Calculated properties

compound & case & functional & remark & result \\
\hline
Tl-doped Si$_{3}$Ge (P-4m2, 1.5×10²¹ cm⁻³, 12.5% of Ge sites substituted) & ordered alloy, periodic array of neutral dopants, at the undoped r2SCAN lattice, no spin-orbit coupling & HSE06 on r²SCAN geometries & not checked against measurements & impurity scattering potential for holes (rms matrix element times cell volume) at q = 0.81 Å⁻¹ and 0.34 eV from the valence band edge 180 eV Å³ \\
Sb-substituted CdTe (F-43m, 6.25% Sb occupancy on the Te site, 9.0×10²⁰ cm⁻³) & periodic array of neutral dopants, at the undoped r2SCAN+rVV10 lattice, no spin-orbit coupling & HSE06 on r²SCAN geometries & not checked against measurements & impurity scattering potential for holes (rms matrix element times cell volume) at q = 0.68 Å⁻¹ and 0.19 eV from the valence band edge 180 eV Å³ \\
BP (space group F-43m) doped with C to 2.7×10²¹ cm⁻³ (6.25% substitution of P) & periodic array of neutral dopants, at the undoped r2SCAN lattice, no spin-orbit coupling & TASK on r²SCAN geometries & not checked against measurements & impurity scattering potential for holes (rms matrix element times cell volume) at q = 0.98 Å⁻¹ and 0.48 eV from the valence band edge 2 eV Å³ \\
AlAs (F-43m) with Be on 1.56% of the Al sites (3.4×10²⁰ cm⁻³) & periodic array of neutral dopants, at the undoped r2SCAN lattice, no spin-orbit coupling & TASK on r²SCAN geometries & not checked against measurements & impurity scattering potential for holes (rms matrix element times cell volume) at q = 0.48 Å⁻¹ and 0.13 eV from the valence band edge 36 eV Å³ \\
ZnTe (F-43m) with P on 3.12% of the Te sites (5.6×10²⁰ cm⁻³) & periodic array of neutral dopants, at the undoped r2SCAN+rVV10 lattice, no spin-orbit coupling & LAK on r²SCAN geometries & not checked against measurements & impurity scattering potential for holes (rms matrix element times cell volume) at q = 0.52 Å⁻¹ and 0.21 eV from the valence band edge 30 eV Å³ \\
Zn-substituted GaP (F-43m, 3.12% Zn occupancy on the Ga site, 7.7×10²⁰ cm⁻³) & periodic array of neutral dopants, at the undoped r2SCAN lattice, no spin-orbit coupling & TASK on r²SCAN geometries & not checked against measurements & impurity scattering potential for holes (rms matrix element times cell volume) at q = 0.58 Å⁻¹ and 0.27 eV from the valence band edge 51 eV Å³ \\
Zn-substituted SiGe (F-43m, 3.12% Zn occupancy on the Si site, 7.3×10²⁰ cm⁻³) & ordered alloy, periodic array of neutral dopants, at the undoped r2SCAN lattice, no spin-orbit coupling & LAK on r²SCAN geometries & not checked against measurements & impurity scattering potential for holes (rms matrix element times cell volume) at q = 0.57 Å⁻¹ and 0.34 eV from the valence band edge 170 eV Å³ \\
N-substituted CdTe (F-43m, 3.12% N occupancy on the Te site, 4.5×10²⁰ cm⁻³) & periodic array of neutral dopants, at the undoped r2SCAN+rVV10 lattice, no spin-orbit coupling & LAK on r²SCAN geometries & not checked against measurements & impurity scattering potential for holes (rms matrix element times cell volume) at q = 0.48 Å⁻¹ and 0.18 eV from the valence band edge 55 eV Å³ \\
Ge-substituted InSb (F-43m, 3.12% Ge occupancy on the Sb site, 4.5×10²⁰ cm⁻³) & periodic array of neutral dopants, at the undoped r2SCAN+rVV10 lattice, no spin-orbit coupling & TASK on r²SCAN geometries & not checked against measurements & impurity scattering potential for holes (rms matrix element times cell volume) at q = 0.48 Å⁻¹ and 0.25 eV from the valence band edge 43 eV Å³ \\
B-doped 3C-SiC (F-43m, 7.6×10²⁰ cm⁻³, 1.56% of Si sites substituted) & periodic array of neutral dopants, at the undoped r2SCAN lattice, no spin-orbit coupling & r²SCAN & not checked against measurements & impurity scattering potential for holes (rms matrix element times cell volume) at q = 0.62 Å⁻¹ and 0.14 eV from the valence band edge 21 eV Å³ \\
P-substituted CdTe (F-43m, 1.56% P occupancy on the Te site, 2.3×10²⁰ cm⁻³) & periodic array of neutral dopants, at the undoped r2SCAN+rVV10 lattice, no spin-orbit coupling & TASK on r²SCAN geometries & not checked against measurements & impurity scattering potential for holes (rms matrix element times cell volume) at q = 0.42 Å⁻¹ and 0.12 eV from the valence band edge 45 eV Å³ \\
Be-substituted cubic BN (F-43m) ([Be] = 1.3×10²¹ cm⁻³, 1.56% of B sites) & periodic array of neutral dopants, at the undoped r2SCAN lattice, no spin-orbit coupling & HSE06 on r²SCAN geometries & not checked against measurements & impurity scattering potential for holes (rms matrix element times cell volume) at q = 0.75 Å⁻¹ and 0.30 eV from the valence band edge 14 eV Å³ \\